First-principles data

MgZnO$_{2}$ (Pmc2₁) with 12.5% W substitution for Mg (2.6×10²¹ cm⁻³), ordered alloy, neutral dopants in a periodic supercell, undoped r2SCAN lattice parameters, without SOC; r²SCAN (remark: not checked against measurements; the host is distorted throughout the cell); mean energy of the minority-spin W d level in the conduction band relative to the VBM: 5.00 eV; lowest energy of the minority-spin W d-like level lying in the conduction band, measured from the valence-band maximum: 3.78 eV; top of the minority-spin W d level in the conduction band above the valence band edge: 7.34 eV; fractional occupation of the conduction-band W d level in the minority spin channel: 0.0 %; percentage of the minority-spin W d level in the conduction band residing on the W atom: 53 %